{"formula": "Cd4SSe3", "sg": "Pmmm", "case": "on the lattice of Sn4SSe3", "xc": "DFT-PBEsol", "average DOS within approximately ±0.2 eV of the Fermi level [states/eV per atom]": 0.352}
{"formula": "Cu3Au-type VPt3", "measured": "VPt3 (phase not stated): ordered moment 1 μB (for V, 1.7 K, atomically ordered)", "xc": "DFT (LDA)", "average DOS within approximately ±0.2 eV of the Fermi level [states/eV per atom]": 1.067, "mean magnitude of the group velocity on the Fermi surface [10⁵ m/s]": 2.508, "spin polarization near the Fermi level [%]": 73.31, "largest local magnetic moment (spin contribution) [Bohr magnetons]": 1.276}